Crystal & Case & Functional & Bader charge of the reacting Cu atom at the transition state [e] & Bader charge of the reacting C atom at the transition state [e] & Bader charge of the reacting H atom at the transition state [e] \\
\hline
clean Cu(111) surface & reaction HBpin → C6H12BO2* + H* (by C-H scission; HBpin = pinacolborane), 0.88 nm² periodic slab model & r²SCAN+rVV10 & 0.17 & -0.18 & -0.11 \\